First-principles data

substrate-free ZrO2 film 6 cation layers thick, cut parallel to the (-111) plane of the monoclinic P21/c crystal, 2×1 cell, bare, doped with 2 Al for Zr and 1 O vacancy per 89 Å² cell, dopants in the outermost cation layer by PBEsol on r²SCAN+rVV10 geometries (remark: the same calculation in r2SCAN+rVV10 missed its lab check) -> solute segregation energy E_segr from the film's mid-thickness (negative for favourable segregation) -0.848 eV per Al
free-standing TiO2 in the rutile structure (P42/mnm, (110) slab, thickness = 6 cation layers), 2×1 cell, bare, doped with 1 Al for Ti and 1 F for O per 38 Å² cell, dopants in the outermost cation layer by LDA on r²SCAN+rVV10 geometries (remark: the same calculation in r2SCAN+rVV10 missed its lab check) -> solute segregation energy E_segr from the film's mid-thickness (negative for favourable segregation) -0.103 eV per Al
substrate-free HfO2 film 6 cation layers thick, cut parallel to the (-111) plane of the monoclinic P21/c crystal, with 2 H2O taken up on each face, doped with 2 Al for Hf and 1 O vacancy per 44 Å² cell, dopants in the outermost cation layer by PBEsol on r²SCAN+rVV10 geometries (remark: the same calculation in r2SCAN+rVV10 missed its lab check; includes a lasting rearrangement of the host) -> solute segregation energy E_segr from the film's mid-thickness (negative for favourable segregation) -1.009 eV per Al